Computed values

When triclinic C16H28O2S2Si4 (P-1) is calculated with r2SCAN+rVV10 shifted to the HSE06 gap, the n∞ is 1.69, the high-frequency relative permittivity is 2.86, the refractive index n (λ = 589 nm) is 1.72, the long-wavelength refractive-index anisotropy is 0.190, the birefringence Δn at 589 nm is 0.218 and the Abbe number (νd) is 29.
When Sc3Ir2Cu (P4/mmm) is calculated with r2SCAN, the Re εr at 633 nm wavelength is -6.6 and the imaginary permittivity ε″ at 633 nm is 12.
When tetragonal NiRuIn2 (P4/mmm) is calculated with r2SCAN, the Ni-3d N(EF) per eV per Ni atom is 0.55, the Ru-4d N(EF) per eV per Ru atom is 0.72, the In-5s N(EF) per eV per In atom is 0.015 and the In-5p N(EF) per eV per In atom is 0.18.
When orthorhombic Ba3LaS4 (Cmmm) is calculated with r2SCAN+rVV10, the average Bader volume of Ba is 27.5 Å^3, the average Bader volume of La is 23.3 Å^3 and the average Bader volume of S is 34.1 Å^3.
When tetragonal SrCoB (P4/nmm) is calculated with r2SCAN+rVV10, the mean atoms-in-molecules (AIM) charge on Sr is 1.11 e, the mean atoms-in-molecules (AIM) charge on Co is -0.15 e and the mean atoms-in-molecules (AIM) charge on B is -0.87 e.
We ran r2SCAN on monoclinic La3AuO6 (P2/m) and found that its shear modulus G is 45.2 GPa, its elastic modulus is 121 GPa, its Poisson ratio is 0.34, its D_calc is 7.59 g/cm^3, its bulk modulus B is 116 GPa and its universal anisotropy index (5G_V/GR + KV/KR − 6) is 2.4.
We ran HSE06 on orthorhombic Ba2ZnSnS5 (Cmc2_1) and found that its calculated band gap is 1.5 eV.
When monoclinic Ba3SrCa2S6 (C2/m) is calculated with r2SCAN+rVV10, the Sr-site Vzz is 2.30 ×10²¹ V/m², the ηQ(Sr) is 0.04, the Sr quadrupolar coupling magnitude is 17.0 MHz, the highest Sr NQR frequency is 2.83 MHz, the Ca-site Vzz is 0.53 ×10²¹ V/m² and the ηQ(Ca) is 0.07.